| Formula | Space group | Case | Functional | Result |
|---|---|---|---|---|
| Al2RhFe4 | R-3m, rhombohedral | (10-14) facet | DFT-r2SCAN | WF 4.2 eV |
| Cu2BeGeTe4 | I-42m | (112) surface | r2SCAN+rVV10 | surface formation energy 0.5 J m⁻² |